Simulation summary

We ran DFT (r2SCAN) on intermetallic Zr6SnBi in Amm2 and found that its second-order elastic constant C44 is 41.1 GPa, its second-order elastic constant C55 is 28.3 GPa and its second-order elastic constant C66 is 59.5 GPa.